DFT results

In3SbSe2 (space group I4/mmm) by r2SCAN+rVV10 → density of states at the Fermi energy 0.30 per eV per atom
La2Cu2Si (space group C2/m) by r2SCAN → cell volume per atom 23.2 Å³/atom
C8H20N6O4S2 (space group P-1) by r2SCAN → electronic band gap at the r2SCAN level without SOC 3.32 eV
Y4NiAl12 (space group Im-3m) by r2SCAN → mean Bader basin volume V_Bader of Y 15.8 Å³, mean Bader basin volume V_Bader of Ni 26.4 Å³, mean Bader basin volume V_Bader of Al 18.7 Å³
Sc3NiRu2In3 (space group P-62m) by r2SCAN → ρλ along the worst axis 18.7 ×10⁻¹⁶ Ω m²
HfPd2Zn (space group P4/mmm) by r2SCAN → ΔE_f -0.63 eV atom⁻¹
HfZr2Se4 (space group C2/m) by r2SCAN → ħω_p 2.03 eV, rms electron group velocity at E_F 3.09 ×10⁵ m/s, resistivity–mean free path product (ρλ) 40.6 ×10⁻¹⁶ Ω m², smallest principal plasma frequency 1.24 eV, maximum plasma frequency 2.41 eV, figure of merit ρλ along the optimal transport axis 30.4 ×10⁻¹⁶ Ω m²
Ca4NTe2 (space group I4/mmm) by r2SCAN+rVV10 (remark: metallic, and in good metals electrons carry most of the heat) → bulk modulus divided by modulus of rigidity 1.96, P-wave velocity V_P 4.52 km/s, transverse sound velocity 2.49 km/s, average sound speed v_avg 2.78 km/s, θ_D 281 K, κ_ph,min 0.61 W m⁻¹ K⁻¹